Computed values

compound & space group & case & functional & remark & result \\
\hline
Mo(CO)6 on the clean Ti-terminated TiN(111) surface & - & adsorbed as the whole molecule, 1.08 per square nanometre & r2SCAN+rVV10 & this method missed its lab check; the slab's magnetism is unchecked; the slab's magnetism is probably much exaggerated & adsorption energy E$_{ads}$ (negative = exothermic) -10.08 eV \\
Ta_3/ZnO(10-10) (wurtzite, bare surface) & - & lowest form found, including any reaction with the surface & rev-vdW-DF2 & the same calculation in r2SCAN+rVV10 missed its lab check; may include a change of the surface itself; an atom lies within the surface; it reacts with the surface, and a lower structure may well be missing & E$_{b}$/n relative to isolated adatoms (positive = attractive) 0.02 eV; ΔE per atom relative to bulk metal -1.02 eV \\
polar orthorhombic hafnium(IV) oxide & Pca2$_{1}$, no. 29 & complex of aluminum on the hafnium site and nitrogen on the oxygen site, charge +1, spin 1/2, on the O site with 3 Hf at a mean 2.10 Å, about C1 symmetry, nucleus: O with 3 Hf at 2.03 to 2.13 Å, 2.59 Å from the atom with the most spin & r2SCAN on HSE06 geometries & the electron may be partly the host's own & eQV_zz/h at the ¹⁷O nucleus 1.61 MHz; Voronoi atomic spin population ρ 0.034 electrons \\
wz-ZnO:Na,In with 16.7% Na and 16.7% In as percentages of all cation sites & - & stress-free, one quasi-random Zn32Na8In8O48 cell, lowest unconstrained path found for polarization reversal in 48 formula units & HSE06 on r2SCAN+rVV10 geometries & - & theoretical VBM–CBM gap (at the transition state) 1.78 eV \\
clean (111) surface of aluminum & - & band of the skeletal bend at C bonded to Mo and O (mixed with the skeletal bend at Mo bonded to three Al and five C; the 2nd highest in wavenumber of 4 such; 4 modes per cell) at the reacting site after the step Mo(CO)6 → Mo(CO)5* + CO*, 1.1 nm² cell & PBEsol & such values missed their lab check in r2SCAN+rVV10; the product may have lower forms & intensity-weighted mean harmonic frequency 476 cm^-1 \\
gas-phase dissociation La(SiMe3)Cl2 → La(SiMe3)Cl + Cl & - & - & r2SCAN-D4//ωB97X-D3(BJ) & not checked against measurements & bond strength (BDE, 0 K) 5.44 eV \\
bare Ru(0001) & - & C atom (bonded to 3 H and C; one of 2 alike) of intact adsorbed iPrOH, coverage 0.99 per nm² & PBEsol ΔSCF on r2SCAN+rVV10 geometries & not checked against measurements & core-level C 1s binding-energy shift (relative to C bonded to 3 H and C in gaseous iPrOH, a mean over 2 such atoms, after adding the adsorbate-free surface's work function) -0.98 eV \\
a-La$_{2}$Si$_{2}$O$_{7}$ & - & reaction La-O + H2S → La-SH + H-O of one molecule with one La-O bond, mean over 2 typical bonds & r2SCAN+rVV10 & this method missed its lab check on reaction energies; a learned potential made the glass; the search is unsure in glasses with a metal; at some sites the attacked bond doesn't fully break & Δ$_{r}$E relative to the infinitely separated molecule and glass, negative if exoergic 0.97 eV \\
the gas-phase oxidative addition Ir(hfac)(CO) + Si2H6 → Ir(SiH3)2(hfac)(CO) & - & hfac: hexafluoroacetylacetonate & PBE0-D3(BJ)//ωB97X-D3(BJ) & the same calculation in ωB97M-V missed its lab check on transition metals' reaction enthalpies & ΔH of reaction at 298 K -291.3 kJ/mol \\
solid Cr(C6H5Cl)(CO)3 (C6H5Cl has SMILES Clc1ccccc1) & - & molecular crystal, space group P212121, 4 formula units per primitive cell & rev-vdW-DF2 & this method missed its lab check on differences between like compounds & ZPE correction to the sublimation energy -3.8 kJ/mol \\
zinc monoselenide (ZnSe) & - & tin on the zinc site, net spin 1 μB at charge +1 and 0 μB at charge 0 & DD-r2SCAN & such values missed their lab check & emission linewidth at 0 K for electron capture by the +1 charge state 0.22 eV; full width at half maximum of the emission band at 0 K for hole capture at charge 0 0.21 eV \\
β-Si$_{3}$N$_{4}$ (0001) surface without adsorbates & - & N atom (bonded to 2 C and Hf, and to Si of the surface; one of 2 alike) of intact adsorbed HfCp(NMe2)3, coverage 0.67 per nm² & HSE06 ΔSCF on r2SCAN+rVV10 geometries & not checked against measurements; the surface is metastable, as it has a lower form; partly dissociated, with a bond stretched by over 18%; at best metastable, as a reacted form is lower & N 1s CLS referenced to N bonded to 2 C and Hf in free CpHf(NMe2)3, average of 3 like atoms 1.97 eV \\
zirconium(III) nitride (ZrN) & Fm-3m, no. 225 & vacancy-mediated palladium diffusion, on N's site, paired with a vacancy of N, rich limits set by the pure elements or spontaneous vacancies, ignoring other compounds & RPBE on r2SCAN geometries & the same calculation in r2SCAN missed its lab check; diffusion in real samples may be far faster & Zr-rich activation energy for diffusion via equilibrium vacancies 3.09 eV; N-rich activation energy for diffusion via equilibrium vacancies 5.06 eV \\
reaction MoCp(CO)2(NO)* → MoCp(CO)(NO)* + CO* on Mo(321) precovered with 6.6 CO per nm² & - & 1.67 nm² cell & harmonic transition-state theory on rev-vdW-DF2 & this method missed its lab check on clean surfaces' barriers; the saddle has no imaginary mode on a rigid slab; may be too fast, as any rise to the separated fragments isn't counted & log10 k$_{fwd}$ (s⁻¹) at 200 °C 8.7; log10 k$_{fwd}$ (s⁻¹) at 300 °C 9.5; log10 k$_{fwd}$ (s⁻¹) at 400 °C 10.0; log10 of the probability of reaction per impinging gas molecule at 300 °C, provided the layer does not block it 0.0 \\
Zn_Hf point defect close to the interface of amorphous HfO$_{2}$ on amorphous InGa$_{3}$Zn$_{2}$O$_{8}$ & - & 5.6 Å into the amorphous HfO2 from interface 2, at a site bonded to 7 O & TASK & one site in one model; shallow levels aren't counted; includes a wider rearrangement of the stack & stable charge state q at E$_{F}$ = E$_{V}$ (amorphous InGa$_{3}$Zn$_{2}$O$_{8}$) 0.00 e; q at E$_{F}$ = E$_{CBM}$ of amorphous InGa$_{3}$Zn$_{2}$O$_{8}$ -2 e \\
gaseous AlBr3(C2H4) & - & name: tribromo(ethylene)aluminium & binary-encounter-Bethe (BEB) theory on G0W0 levels//ωB97X-D3(BJ) & not checked against measurements & electron-impact TICS at 12 eV 1.00 Å²; electron-impact TICS at 15 eV 4.31 Å²; electron-impact TICS at 20 eV 9.56 Å²; electron-impact TICS at 30 eV 16.1 Å²; electron-impact TICS at 50 eV 20.5 Å²; electron-impact TICS at 70 eV 20.8 Å² \\